Simulation summary

Formula	Space group	Case	Functional	Remark	Result
monoclinic Nb$_{2}$SnTe$_{6}$	#12	-	r2SCAN-L	-	DOS within ~0.2 eV of E$_{F}$ 0.511 states/eV per atom
Ti4InSnC2	P-6m2	-	GAM	-	DOS within ~0.2 eV of E$_{F}$ 0.376 states/eV per atom
cubic Hf$_{3}$Al	#223	on the lattice of Nb3Al	r2SCAN	-	DOS within ~0.2 eV of E$_{F}$ 0.926 states/eV per atom; G$_{VRH}$ 80.71 GPa; E$_{Hill}$ 212.2 GPa; c$_{11}$ 337.8 GPa; c$_{12}$ 117.4 GPa; c$_{44}$ 65.40 GPa
A15 V$_{3}$Au	#223	+1% uniaxial strain along [110]	LDA	-	DOS within ~0.2 eV of E$_{F}$ 1.804 states/eV per atom
orthorhombic Sr$_{2}$IrPtGa$_{4}$	#38	+1.5% biaxial strain in the (001) plane	HSE06	-	DOS within ~0.2 eV of E$_{F}$ 0.290 states/eV per atom
orthorhombic CuIrNi$_{2}$Al$_{4}$	#25	-	BLYP	-	DOS within ~0.2 eV of E$_{F}$ 0.317 states/eV per atom
tetragonal RuPt$_{2}$Ni$_{2}$Co$_{5}$	#99	-	PBEsol	-	DOS within ~0.2 eV of E$_{F}$ 1.666 states/eV per atom; spin polarisation near the Fermi level -57.78 %; highest spin magnetic moment among all atomic sites 1.829 Bohr magnetons
tetragonal Mo$_{2}$Al$_{3}$	#139	+1.2% biaxial strain in the (001) plane	LDA	-	DOS within ~0.2 eV of E$_{F}$ 0.517 states/eV per atom
orthorhombic Mo$_{2}$Co$_{5}$Rh	#38	+3% biaxial strain in the (010) plane	r2SCAN-L	-	DOS within ~0.2 eV of E$_{F}$ 0.747 states/eV per atom; spin polarisation near the Fermi level 11.26 %; highest spin magnetic moment among all atomic sites 0.753 Bohr magnetons
cubic Cr$_{6}$InP	#200	on the lattice of Cr6AlP	PBEsol	-	DOS within ~0.2 eV of E$_{F}$ 0.709 states/eV per atom; G$_{VRH}$ 139.4 GPa; E$_{Hill}$ 363.1 GPa; c$_{11}$ 518.6 GPa; c$_{12}$ 201.0 GPa; c$_{44}$ 127.7 GPa
LaAu2CuGa2	P-3m1	-	r2SCAN	doubtful: this method may have relaxed the cell to another structure than the given one	DOS within ~0.2 eV of E$_{F}$ 0.469 states/eV per atom
La2Au4Zn2AlGa	C222	+1.8% shear strain between [100] and [010]	HSEsol	doubtful: the k-mesh, or the interpolation on it, may be too coarse	DOS within ~0.2 eV of E$_{F}$ 0.520 states/eV per atom
LaYFe2CSi2	Cm	-	PBEsol	-	DOS within ~0.2 eV of E$_{F}$ 0.474 states/eV per atom
tetragonal Gd$_{2}$CuO$_{4}$	#139	-	LDA+U	-	DOS within ~0.2 eV of E$_{F}$ 0.133 states/eV per atom; spin polarisation near the Fermi level 25.96 %; highest spin magnetic moment among all atomic sites 6.830 Bohr magnetons
hexagonal CaAu$_{3}$Ni$_{2}$	#191	-	LDA	-	DOS within ~0.2 eV of E$_{F}$ 0.636 states/eV per atom; highest spin magnetic moment among all atomic sites 0.000 Bohr magnetons
cubic NbO	#221	+6.75% shear strain between [001] and [110]	SCAN	-	DOS within ~0.2 eV of E$_{F}$ 0.359 states/eV per atom; strain energy 20.64 meV per atom; shear component of the stress tensor 7.903 GPa
cubic RhSn$_{2}$	#225	-	rSCAN	-	DOS within ~0.2 eV of E$_{F}$ 0.377 states/eV per atom; mean carrier speed at the Fermi energy 8.551 10⁵ m/s
monoclinic WSnS$_{3}$Se	#6	-	r2SCAN+rVV10	-	DOS within ~0.2 eV of E$_{F}$ 0.228 states/eV per atom
Nb₂ReSe₄Te₂	P3m1	-	r2SCAN+rVV10	-	DOS within ~0.2 eV of E$_{F}$ 0.857 states/eV per atom
Al3P2Sb	Immm	-	LDA	-	DOS within ~0.2 eV of E$_{F}$ 0.266 states/eV per atom
Mg2Co2Si3	C2/m	-	BLYP	-	DOS within ~0.2 eV of E$_{F}$ 0.307 states/eV per atom
rhombohedral SrMgPt$_{4}$Sn$_{2}$	#166	+0.5% uniaxial strain along [0001]	LDA	-	DOS within ~0.2 eV of E$_{F}$ 0.357 states/eV per atom
hexagonal MgSc$_{2}$N	#194	+3% biaxial strain in the (0001) plane, other dimensions held	HSE06	-	DOS within ~0.2 eV of E$_{F}$ 0.702 states/eV per atom
Ta7Mo	R-3m	+3.6% uniaxial strain along [1-100], other dimensions held	LDA	-	DOS within ~0.2 eV of E$_{F}$ 1.238 states/eV per atom